DFT results

Formula & Space group & Case & Method & Remark & Result \\
\hline
As dangling-bond centre with one As, one Ga and one In neighbour near the interface of Al2O3 and As-terminated In0.5Ga0.5As(001) & - & 1.4 Å into the In0.5Ga0.5As from interface 2, the lower As-terminated (001) face of In0.5Ga0.5As against Al2O3, total charge 0, reaction: As-H → H in one of that atom's back bonds & DFT-HSE06 & one path at one site in one model; the bonds that change differ from those named; the reactants have a lower arrangement; not checked against measurements & energy of the initial state relative to the neutral passivated site alone 0.33 eV \\
tetragonal (P42/nmc) HfO2 with Al on 12.5% of the cation sites and W on 6.25% of the cation sites & - & stress-free, one quasi-random Hf26Al4W2O64 cell & r2SCAN+rVV10 & the tetragonal cell is distorted, and is tetragonal only on average & volume per cation site 32.66 Å^3 \\
HfO2(-111) (monoclinic, clean surface) & - & O atom (bonded to C; 2.7 Å above the adsorbate-free surface's top heavy atom; one of 2 alike) of intact adsorbed W(CO)6, adsorption density 0.76 nm⁻² & HSE06 ΔSCF on r2SCAN+rVV10 geometries & its lab check passed, but had no case like this & O 1s binding energy (referenced to the vacuum level of the adsorbate-free surface, calibrated to one measured line) 538.39 eV; O 1s BE shift from the substrate signal 2.91 eV \\
rhombohedral LaAlO3 & R-3c & Bi on Al's site, in its lowest form at each charge & DD-r2SCAN & rough, as the host's stress is far from linear; not checked against measurements & defect relaxation volume for q = 0 30.8 Å^3; dE_f/dε for biaxial strain in the (001) plane, tension positive, q = 0 -818 meV/%; strain derivative of the defect formation energy under uniaxial tension along [100], charge state 0 -192 meV/% \\
gas-phase oxidative addition Rh(EtCp)(CO) + CH3CH2I → Rh(C2H5)(EtCp)I(CO) & - & - & transition-state theory with Eckart tunneling on r2SCAN-D4//ωB97X-D3(BJ) & the same calculation in ωB97M-V missed its lab check on rates; overstated, as the saddle lies below the reactants; may be far slower at low pressure; backside and radical paths weren't searched & log10 of the high-pressure-limit rate constant (cm³ molecule⁻¹ s⁻¹) at 100 °C -10.3; log10 of the high-pressure-limit rate constant (cm³ molecule⁻¹ s⁻¹) at 200 °C -11.4; log10 of the high-pressure-limit rate constant (cm³ molecule⁻¹ s⁻¹) at 300 °C -12.2; log10 of the high-pressure-limit rate constant (cm³ molecule⁻¹ s⁻¹) at 400 °C -12.7 \\
hydroxylated α-Al2O3(0001), with 15.3 bridging OH per nm² & - & reaction O-SiH3* + H2O → O-SiH2(OH)* + H2 (co-reactant's ligand exchange; following O-H* + SiH3(NiPr2) → O-SiH3* + HNiPr2; the grafted Si is bonded to one O of the surface), 1.37 nm² supercell & HSE06-D3(BJ)//r2SCAN+rVV10 & - & calculated E_gap (thin slab, incl. surface states, before reaction) 5.82 eV; top of the slab's occupied states referenced to vacuum before the step -6.58 eV; slab ε_LUMO referenced to the vacuum level (before reaction) -0.76 eV; calculated electronic gap of the thin slab model with its surface states in the TS structure 5.15 eV; calculated gap between the highest occupied and lowest unoccupied levels of the reacted thin slab (surface states included, any gaseous product removed) 5.97 eV; E_HOMO − E_vac of the slab after the reaction step with any gaseous product removed -6.86 eV \\
a-InGaZnO (In:Ga:Zn = 4:1:1) & - & In atom (bonded to 5 O and 1 H; to 6 O without the defect; 2.00 Å from the defect) at an O vacancy holding one H (charge +1; as H on metal; the missing O was bonded to 3 In; nearest metals In at 2.1 Å, In at 2.2 Å, In at 2.9 Å, In at 3.7 Å and In at 3.7 Å) & DFT-r2SCAN & such values missed their lab check, which had only other elements; a learned potential made the glass; the sign means little, as η is near 1 & ¹¹⁵In NMR quadrupolar coupling parameter C_Q -138 MHz; asymmetry parameter of the nuclear quadrupole interaction 0.99 \\
hexagonal Ru & #194 & substitutional O (O_Ru) in the off-centre configuration & DFT-r2SCAN & - & point-defect relaxation volume from a 216-site supercell calculation 0.3 Å^3; separation between the defect atom and its nearest Ru neighbour 1.97 angstrom; distance of the O defect atom from the centre of its site 1.00 angstrom \\
(NH2 + H)/GaN(10-10) (one Ga-NH2 bond per top Ga, one N-H bond per top N) & - & Cl atom (bonded to Hf; one of 2 alike) of intact adsorbed HfCl4, adsorption density 1.01 nm⁻² & PBEsol ΔSCF on r2SCAN+rVV10 geometries & not checked against measurements & Cl 2p3/2 binding energy shift relative to Cl bonded to Hf in gas-phase HfCl4 -3.60 eV \\
MoN & Pnma & interstitial S, S takes a site of N and pushes that atom out, under 1 bar each of H2S and H2, if no compound forms & r2SCAN+rVV10 on rescaled r2SCAN geometries & not checked against measurements; the defect's cell may have distorted, which slightly raises its energy; the small cell strains the interstitial, raising its energy & log10 of the equilibrium concentration of dissolved S in atoms per host atom at 100 °C -59.1; log10 of the equilibrium concentration of dissolved S in atoms per host atom at 400 °C -34.0; log10 of the equilibrium concentration of dissolved S in atoms per host atom at 800 °C -22.1 \\
α-cristobalite SiO2(101) surface with 4.9 single silanol groups per nm² & - & band of the umbrella of CH3 bonded to O (2 modes per cell) at the reacting site after the step O-Hf(OMe)3* + H2S → O-Hf(OMe)2(SH)* + MeOH (earlier: Hf(OMe)4 monomer binds at O-H and loses OMe as MeOH), cell area 1.6 nm² & DFT-PBEsol & such values missed their lab check in r2SCAN+rVV10; the product may have lower forms & intensity-weighted average harmonic wavenumber 1409 cm^-1 \\
interstitial H in amorphous In-Ga-Zn oxide (In:Ga:Zn = 5:1:6) & - & mean over samples, Fermi level at the conduction band minimum, against ½H2 & DFT-HSE06 & a learned potential made the glass; the activation energy is too high, to judge by measurements & formation plus migration energy for long-range diffusion, from the lowest-energy site, charge state +1 -0.08 eV \\
clean (010) facet of β-Ga2O3 & - & ligand transfer O* + TiF4 → O-TiF3* + F*, which hands F to a top Ga atom (originally bonded to 3 O), 1.37 nm² surface cell & r2SCAN+rVV10 & the saddle may be that of another motion; the surface is metastable, as it has a lower form & Bader charge of the reacting Ga atom in the activated complex 2.00 e; Bader charge of the reacting O atom in the activated complex -1.23 e; Bader charge of the reacting Ti atom in the activated complex 2.42 e; Bader charge of the reacting F atom in the activated complex -0.74 e \\
non-crystalline Ga-Zn oxide of metal composition Ga:Zn = 1:2 & - & O atom (neighbours Zn at 1.89 Å (which has 2 O), Zn at 1.92 Å (4 O), Zn at 1.95 Å (4 O); 2.8 Å from the defect) at an O vacancy (charge 0; the missing O was bonded to 4 Zn; nearest metals Zn at 1.4 Å, Zn at 1.4 Å, Zn at 1.7 Å, Zn at 3.1 Å and Zn at 3.4 Å) & LAK ΔSCF on r2SCAN geometries & not checked against measurements; a learned potential made the glass & O 1s core-level binding energy shift relative to the O average in the defect-free film -0.92 eV \\
the gas-phase protolysis TaBr5 + CH3CH(CH3)OH → Ta(CH3CH(CH3)O)Br4 + HBr & - & - & ωB97X-D3(BJ) & - & activation entropy at 298 K and 1 bar relative to the separated reactants on the singlet surface -177.7 J/(mol K); zero-point energy correction to the activation enthalpy from separated reactants (singlet pathway) -11.4 kJ mol⁻¹ \\
adsorbate-free W(110) & - & surface W atom (bonded to H and 10 W, and to C and Al of the adsorbate; 0.1 Å above the adsorbate-free surface's top heavy atom) beside intact adsorbed AlMe3, adsorption density 0.88 nm⁻² & r2SCAN on r2SCAN+rVV10 geometries & at best metastable, as a reacted form is lower & ground-state Bader charge of W -0.07 e; Bader charge on W in the core-hole state, including the charge of the hole -0.68 e \\
the aqueous cleavage of the Si-N bond of Si(NH2)F2-N(SiH3)2 (a cluster model of silicon nitride) by H2F3⁻ & - & 3 further explicit waters, etchant at 1 mol/L, associative path & ωB97M-V/C-PCM//B3LYP-D4 & this method missed its lab check; the change with temperature is unreliable; ωB97M-V's Si-N barriers are far below those from measured etch rates & log10 of the Eyring rate constant per bond (s⁻¹) at 80 °C and 1 M etchant 5.1 \\
monolayer MgBr2 on monolayer GaSe in antiparallel AbbA CbA stacking & - & stacking listed bottom to top, anions in uppercase, layers strained to a common in-plane lattice constant & HSE06-D3(BJ) on r2SCAN+rVV10 geometries & not checked against measurements; sensitive to the layer spacing, which this method didn't relax & relative energy ΔE referenced to AbbA BaC stacking -2.69 meV per unit cell \\
Hf0.5Zr0.5O2:Ho (18.8 cat%) in the monoclinic P21/c phase with compensating V_O on 4.69% of sites & - & 0 GPa, Hf13Zr13Ho6O61 quasirandom supercell, single configuration & r2SCAN+rVV10 & not checked against measurements & smallest pseudocubic lattice constant 5.185 angstrom; length of the middle pseudocubic axis 5.218 angstrom; maximum pseudocubic lattice parameter 5.326 angstrom \\
surface reaction N2(ad) → 2 N(ad) on Ir(111) with coadsorbed NH (7.8 nm⁻²) & - & surface cell area 1.03 nm² & harmonic transition-state theory on rev-vdW-DF2 & this method missed its lab check on clean surfaces' barriers; the layer has a lower arrangement that the search missed; the layer rearranges into a higher form than its reference, and a lower one may exist & log10(k_rev/s⁻¹) at 300 °C, per site at unit coverages -2.7; log10 γ (reaction probability per gas-phase collision with the surface, no blocking by the layer, 300 °C) -30.4 \\
wurtzite AlN with As on 8.33% of the anion sites & - & stress-free, Al48N44As4 cell, uniform polarization reversal through the layered hexagonal structure & DFT (LDA) & not checked against measurements & transition-state energy for polarization switching, relative to the initial polar state 326.0 meV per formula unit; E_reversed − E_initial (dopants fixed in place) 0.0 meV per formula unit; ferroelectric polarization Ps along c, half of the total reversal 2P_s 126.6 μC/cm2 \\
the transition state of the gas-phase ligand exchange Pt(acac)2 + Al(CH3)2Cl → Pt(acac)Cl + Al(acac)(CH3)2 & - & singlet path, step 2 of 2; acac: acetylacetonate & ωB97X-D3(BJ) & - & abs(ν_imag) 42 cm^-1; sum of Hirshfeld atomic charges Σq over the fragment from reactant 1 0.19 e \\
4H-SiC & - & N–N complex (N_{C}–N_{i}), quasi-cubic C site, spin moment 0 μB in charge state +2 and 1 μB in charge state +1 & DD-r2SCAN & the pair isn't bound at some charges; such barriers missed their lab check, and real ones can be far lower & classical barrier for hole capture at charge state +1 (configuration-coordinate diagram) 0.00 eV; Marcus barrier height for hole trapping at the defect with charge +1 0.00 eV \\
hexagonal GeO2 & - & F–Y complex (FO–YGe), charge -2, atom: F with 1 Ge at 1.97 Å, 1 Y at 2.23 Å and 3 O at 2.44 to 2.51 Å, part of the defect & DFT-r2SCAN & - & ground-state Bader charge of F -0.81 e \\